hexagonal gallium nitride, Hᵢ-V_Ga, in its lowest form at each charge by HSE06 (remark: not checked against measurements) -> relaxation volume for q = -2, E_F at the VBM 2.5 Å^3, relaxation volume of the defect with charge -2, electron chemical potential at the CBM -9.7 Å^3, slope of defect formation energy vs. (001) biaxial tensile strain, charge state -2, Fermi level at VBM 1 meV/%, lowest slope of formation energy vs. tensile strain among defect orientations, uniaxial stress along [100], charge -2, Fermi level at the valence band maximum -12 meV/%, max ∂E_form/∂ε for [100] uniaxial stress, tension positive, maximum taken over orientations, charge state q = -2, ε_F = VBM 6 meV/%
cubic indium phosphide (space group #216), P_In-O_P, in its lowest form at each charge by DD-r2SCAN -> lowest diagonal component of the elastic dipole tensor in its principal axes, for charge state +3 and a Fermi level at the valence band edge (positive if it swells the crystal) -1.2 eV, P_2 (principal elastic dipole components ordered P_1 ≤ P_2 ≤ P_3, positive = expansive), q = +3, E_F = E_VBM -1.2 eV, highest principal component of the elastic dipole tensor, P_max (charge state +3, Fermi level at the valence band maximum, positive for expansion of the host) 5.7 eV
the gas-phase dissociative ionization e⁻ + HfH(NMe2)2 → HfH(NMe2) + NMe2⁺ + 2 e⁻ by r2SCAN-D4//ωB97X-D3(BJ) (remark: not checked against measurements; the spin-orbit correction may lower a closed shell slightly too much; a ground state's spin is unsure; the ion is taken intact, though it has a lower isomer) -> 0 K thermochemical limit for the reaction 12.66 eV
SiGe (F-43m) with Al on 3.7% of the Ge sites (8.7×10²⁰ cm⁻³), ordered alloy, periodic array of neutral dopants, at the undoped r2SCAN lattice, no spin-orbit coupling by TASK on r2SCAN geometries (remark: the same calculation in HSE06 missed its lab check) -> calculated ΔE_g (undoped host, same hole density, jellium background) 0.021 eV, optical effective mass m*_opt of the dopant-free host with as many holes and a uniform neutralizing background 0.302 m_0, bare plasma energy of the undoped host with the same number of holes in jellium 1.99 eV
gas-phase reaction Nb(NMe2)5 + H2O → Nb(NMe2)4(OH) + HNMe2 by ωB97M(2)//PBE0-D3(BJ) (remark: not checked against measurements; the reactants first form a complex; the barrier from the reactants' complex may be much higher) -> Δ‡H (one step, 298 K, from separated reactants) -13.4 kJ/mol
rhombohedral antimony telluride, vanadium at the antimony position, in the growth that favours it most, with chemical potentials relative to the elements of -1.22 eV for V and 0 eV for Sb by r2SCAN+rVV10 with HSE06 band edges (remark: an unsure finite-size correction; not checked against measurements) -> energy of formation for net charge -1 with the electron chemical potential at the VBM 0.42 eV, midgap formation energy 0.20 eV
wurtzite-structure AlN with 33.3% of its cation sites occupied by Sc, stress-free, one quasi-random Al32Sc16N48 cell, uniform polarization reversal through the layered hexagonal structure by r²SCAN -> spontaneous polarization P_s (half the switched charge along c) 111.3 μC/cm²
MgO (space group Fm-3m), interstitial H next to interstitial H, charge 0, C3v symmetry, local vibrational mode: the 3rd highest of 4, mainly a rattling of the whole H2 molecule, 2-fold degenerate by HSE06 at r2SCAN's lattice (remark: the structure may be metastable in r2SCAN; the structure changed as it relaxed) -> vibrational wavenumber in the harmonic approximation using a cell with 78 sites and a single k point 1138 cm-1
gas-phase ligand exchange InCp + AlH3 → InH + AlH2Cp by ωB97X-D3(BJ) -> reaction entropy change ΔS at 298 K and a pressure of 1 bar 15.5 J/(mol K), ZPE contribution to the enthalpy of reaction -1.4 kJ/mol
rearranged F-bearing amorphous SiO₂ surface at an adsorbed HF coverage of 5.5 nm⁻², reaction HF(g) → HF(surface, split or whole), 1.45 nm² cell by RPA@PBEsol//r2SCAN+rVV10 (remark: not checked against measurements; a rebuilt layer, which a real surface needn't reach; one patch of a glass that a learned potential made) -> cumulative average reaction energy up to this coverage, starting from zero -0.64 eV
SiHCH₃* dissociation into CH₃* and SiH* on Ru(0001) by harmonic transition-state theory on r2SCAN+rVV10//rev-vdW-DF2 (remark: the same calculation in rev-vdW-DF2 missed its lab check on barriers; the barrier may be far too high, as the path may not begin at the reactant's lowest pose) -> log10 of the reverse reaction rate per site in s⁻¹ at unit coverages and 300 °C 6.1
*CHNH decomposition to *CH + *NH over the Ni/Si-terminated (010) facet of NiSi (lattice constants b < a < c) by rev-vdW-DF2 (remark: this method missed its lab check) -> activation energy from the adsorbed reactant 1.34 eV